When nitrogen substituting for oxygen near the interface of amorphous Al$_{2}$O$_{3}$ on amorphous InGa$_{3}$Zn$_{2}$O$_{8}$ (0.2 Å into the amorphous InGa3Zn2O8 from interface 1, at a site bonded to 1 Al + 1 Ga + 1 Zn, Fermi level at the VBM of amorphous InGa3Zn2O8, against N2 molecules and O2 molecules) is calculated with HSE06 (remark: one site in one model; includes a wider rearrangement of the stack; not converged with the cell's size; not checked against measurements), the formation energy (q = +4) is -3.08 eV and the formation energy (q = +2) is 0.08 eV. When one N2 molecule in Hf$_{2}$Si$_{2}$O$_{5}$N$_{2}$ in non-crystalline form (at one cell's bottleneck, in a ring of 3 Hf, 1 Si, 3 N and 1 O atoms, centred 2.15 Å from the nearest atom of the undisturbed glass, closest contact N to N 2.34 Å) is calculated with r²SCAN on r²SCAN+rVV10 geometries (remark: not checked against measurements; a learned potential made the glass; for the intact gas, which may also react with the glass; the gas is partly an ion, which semilocal DFT favours), the E$_{a}$ for permeation (highest transition state on the easiest route through the glass vs. the free gas) is 2.98 eV and the diffusion activation energy E$_{D}$ (maximum along the most favourable pathway through the glass, measured from the most stable site) is 2.60 eV. When an ordered monolayer of the amine C12H27N (R-NH2 → RNH2*, R = dodecyl) on bare CoSi2(111), ending in a Si-Co-Si trilayer is calculated with BEEF-vdW on rev-vdW-DF2 geometries (remark: not checked against measurements; a small difference, which magnifies errors; at one density or more, not every molecule is bonded to the surface), the differential reaction energy per molecule from 3.28 to 4.10 molecules/nm² (negative = favorable) is -1.6 eV and the differential reaction energy per molecule from 4.10 to 5.47 molecules/nm² (negative = favorable) is 4.2 eV. When a single Ne atom on a freestanding 1H-WSe$_{2}$ monolayer with one Se vacancy in the top surface (in-pore energy minimum) is calculated with HSE06-D3(BJ) on r²SCAN+rVV10 geometries (remark: new bonds form within the sheet), the theoretical Γ-point band gap (80-atom sheet supercell) is 1.08 eV.